{"compound": "TiO2(001) (anatase, hydroxylated, terminal OH at 4.7 nm⁻²)", "system": "surface Ti atom (bonded to 6 O; 1.5 Å below the adsorbate-free surface's top heavy atom) beside reacted SiH2I2 (split into H2ISi (on O) and I (on Ti)), coverage 0.78 per nm²", "method": "r²SCAN+rVV10", "remark": "the real surface's full reconstruction is left out; other products may be lower", "distance from Ti to its nearest bonded O neighbour [angstrom]": 1.72, "longest Ti–O bond [angstrom]": 2.53}